Calculated properties

Task: estimate the r²SCAN+rVV10 result for IrSF in P4_1, No. 76.
Answer: net magnetic moment μ 0.00 μB per atom

Task: estimate the r2SCAN result for Ag2HfO3 in R3c, No. 161.
Answer: net magnetic moment μ 0.00 μB per atom

Q: What does r²SCAN+rVV10 give for Mn2InTiTe5 in P4/mmm, No. 123?
A: The net magnetic moment μ is 0.00 μB per atom.

Task: estimate the r²SCAN+U result for Tl2NiGeO5 in C2/m, No. 12 (remark: the magnetic order is undecided).
Answer: net magnetic moment μ 0.00 μB per atom

Q: What does r2SCAN give for Ca2Fe2TaN5 in C2, No. 5?
A: The net magnetic moment μ is 0.00 μB per atom.

Q: What does r²SCAN+rVV10 give for tetraphosphorus pentasulfide in P2_12_12_1, No. 19?
A: The net magnetic moment μ is 0.00 μB per atom.

Task: estimate the r²SCAN+U result for CuVF4 in P1, No. 1.
Answer: net magnetic moment μ 0.26 μB per atom

Task: estimate the r2SCAN result for CaMnBeP2 in P-3m1, No. 164.
Answer: net magnetic moment μ 0.00 μB per atom

Task: estimate the r2SCAN result for Sr2MgAlN3 in P2_1, No. 4.
Answer: net magnetic moment μ 0.00 μB per atom

Q: What does r²SCAN+U give for CoMnO2(BO3) in P-1, No. 2?
A: The net magnetic moment μ is 0.00 μB per atom.

Q: What does r2SCAN give for Ti6CN in P-31c?
A: The net magnetic moment μ is 0.00 μB per atom.

Task: estimate the r2SCAN result for Sn2Ge in P-3.
Answer: net magnetic moment μ 0.00 μB per atom

Task: estimate the r²SCAN+U+rVV10 result for AgVI3 in R3c.
Answer: net magnetic moment μ 0.60 μB per atom

Q: What does r²SCAN+U give for TlCoF5 in C2/c, No. 15?
A: The net magnetic moment μ is 0.00 μB per atom.

Task: estimate the r2SCAN result for AgGa2ZrO6 in Pc, No. 7.
Answer: net magnetic moment μ 0.00 μB per atom

Task: estimate the r²SCAN+rVV10 result for CuAu5Se3 in C2/m, No. 12.
Answer: net magnetic moment μ 0.00 μB per atom

Task: estimate the r²SCAN+rVV10 result for Sn2SbO6 in P42/mnm.
Answer: net magnetic moment μ 0.00 μB per atom

Q: What does r2SCAN give for CoSnGe in P4/nmm?
A: The net magnetic moment μ is 0.00 μB per atom.

Task: estimate the r2SCAN result for Li4TeO5 in I4/m, No. 87.
Answer: net magnetic moment μ 0.00 μB per atom

Q: What does r²SCAN+rVV10 give for CoTi2Te5 in P-3m1?
A: The net magnetic moment μ is 0.03 μB per atom.

Q: What does r²SCAN+rVV10 give for NiHfS3 in P2_1/m, No. 11?
A: The net magnetic moment μ is 0.00 μB per atom.

Task: estimate the r²SCAN+U result for NiFeInO4 in Pc, No. 7.
Answer: net magnetic moment μ 0.00 μB per atom
As measured, NiFeInO4 (spinel, Fd-3m) has a saturation moment per atom of 0.357 μB.

Task: estimate the r2SCAN result for InGa5N4 in Cmc21.
Answer: net magnetic moment μ 0.00 μB per atom

Task: estimate the r2SCAN result for MgHfO3 in R-3.
Answer: net magnetic moment μ 0.00 μB per atom

Task: estimate the PBEsol result for TiCrMnC in P4/nmm, No. 129 (remark: the magnetic order is undecided).
Answer: net magnetic moment μ 0.00 μB per atom

Q: What does r²SCAN+rVV10 give for PtIn2Se5 in P-3m1, No. 164?
A: The net magnetic moment μ is 0.00 μB per atom.

Task: estimate the HSE06 result for Li4NbO5 in P-1, No. 2 (remark: the magnetic order is undecided).
Answer: net magnetic moment μ 0.10 μB per atom

Task: estimate the r²SCAN+rVV10 result for AgSn4As3 in P-43m, No. 215.
Answer: net magnetic moment μ 0.00 μB per atom

Q: What does r2SCAN give for La4Zn5P in Cmcm (remark: the magnetic order is undecided)?
A: The net magnetic moment μ is 0.13 μB per atom.

Task: estimate the r2SCAN result for Mn4Fe3Ga2 in P-1, No. 2.
Answer: net magnetic moment μ 0.00 μB per atom

Q: What does r2SCAN give for Li4IrO4 in C2/m, No. 12?
A: The net magnetic moment μ is 0.00 μB per atom.

Task: estimate the r²SCAN+U result for Ba3Ni2O5 in P2221.
Answer: net magnetic moment μ 0.00 μB per atom